Simulation summary

crystal & symmetry & system & functional & remark & result \\
\hline
AuZnGe & F-43m, No. 216 & - & DFT-PBEsol & - & cell volume per atom 18 Å3/atom \\
CaMg$_5$Se$_6$ & C2/m, No. 12 & - & DD-RSH-CAM & - & calculated direct gap E$_g$,dir 3.764 eV \\
Ra$_3$CaO$_4$ & Cmmm, No. 65 & - & optPBE-vdW & doubtful & reciprocal of the direction-averaged inverse hole effective mass 1.009 m₀ \\
rhombohedral Sb & R-3m & - & r2SCAN+D3(BJ)-ATM & doubtful: the k-mesh, or the interpolation on it, may be too coarse & electronic DOS in a window of about ±0.2 eV centered on the Fermi energy 0.052 states/eV per atom \\
SnO2 & P42/nmc & - & DFT-PBEsol & - & highest zone-center phonon frequency of the computed cell 703.2 cm-1 \\
Fr$_5$CuO$_2$Po & P4/mmm, No. 123 & [110] axis strained uniaxially by +1.5% & DFT-PBEsol & - & elastic strain energy 0.491 meV atom⁻¹; applied uniaxial stress (σ > 0 for tension) 0.275 GPa \\
Al4NPSb2 & Pm & - & MACE-MPA-0 (machine-learned potential) & - & cell volume per atom 21 Å3/atom \\
Rh2ZnMg & P4/mmm & - & SCAN & - & E$_f$ -0.5 eV atom⁻¹ \\
IrRhAl$_4$ & C2/m, No. 12 & - & DFT-HSE06 & - & electronic DOS in a window of about ±0.2 eV centered on the Fermi energy 0.146 states/eV per atom; G$_H$ 120.8 GPa; VRH-averaged elastic modulus E 297.9 GPa; Poisson's ratio ν$_H$ in the Hill approximation 0.233; longitudinal sound speed in the polycrystalline material 6.577 km/s; shear sound speed (polycrystalline) 3.881 km/s \\
Sr$_2$CuGa & R3m, No. 160 & - & DFT-PBEsol & - & cell volume per atom 32 Å3/atom \\
MgLaNi2P2 & P-3m1 & - & SevenNet-l3i5 (machine-learned potential) & - & E$_f$ -0.9 eV atom⁻¹ \\
Cd$_2$PbS$_3$ & P6$_3$mc, No. 186 & - & PET-OMat-S (machine-learned potential) & without LO-TO splitting & highest-frequency Γ mode without LO–TO splitting 278 cm-1 \\
Ni$_3$Sn$_4$ & C2/m, No. 12 & [010], [100] shear strain component = +2.4% & DFT-r2SCAN & - & average nearest-neighbour interatomic distance 2.578 Å; min. Sn–1NN distance 2.533 Å; longest Sn bond length in the first coordination shell 2.945 Å \\
Ag5Cu3 & P4/mmm & +1.5% uniaxial strain along [110] & DFT-HSE06 & - & calculated energy band gap 0.0 eV \\
AgLaSn & I4/mmm, No. 139 & - & SCAN & doubtful: it includes the strain energy of another functional's geometry & E$_f$ -0.6 eV atom⁻¹ \\
PbC$_2$Si$_5$ & Cm, No. 8 & - & PET-MAD-S 1.6 (machine-learned potential) & doubtful: it relaxed to a cell whose proportions differ from the given one's by over 8%; without LO-TO splitting & highest-frequency Γ mode without LO–TO splitting 749 cm-1 \\
KZnSb & F-43m & - & r2SCAN+D3(BJ) & - & E$_f$ -0.2 eV atom⁻¹ \\
NbWTiC$_3$ & Cm, No. 8 & - & DFT-r2SCAN & - & cell volume per atom 11 Å3/atom \\
B$_4$NP$_3$ & P3m1, No. 156 & - & DFT (LDA) & - & E$_f$ -0.3 eV atom⁻¹ \\
W5Mo & P4/mmm & - & DFT-HSE06 & - & electronic DOS in a window of about ±0.2 eV centered on the Fermi energy 0.398 states/eV per atom \\
Fe$_2$InGe & Fm-3m, No. 225 & - & DFT (LDA) & not the ground state; doubtful & lowest zone-center optical phonon frequency (negative if imaginary) 159.9 cm-1 \\
In2Te & R-3m & at 6 GPa & DFT-r2SCAN & without LO-TO splitting & highest-frequency Γ mode without LO–TO splitting 153 cm-1 \\
ordered Zr$_{0.5}$Hf$_{0.5}$N & Pmma, No. 51 & - & r2SCAN+D3(BJ) & - & electronic DOS in a window of about ±0.2 eV centered on the Fermi energy 0.260 states/eV per atom \\
TiSnS$_3$Te & P3m1, No. 156 & - & r2SCAN+rVV10 & - & electronic DOS in a window of about ±0.2 eV centered on the Fermi energy 0.520 states/eV per atom \\